Calculated properties

Compound, Symmetry, Case, Method, Result
GeBiSbTe₄, "I-4m2, #119", -, PBEsol, average volume per atom 31.6 Å3/atom
Heusler AlNi₂Mn, -, "ε_[001] = +1.5%, uniaxial", PBEsol, net magnetization 1.02 μB/atom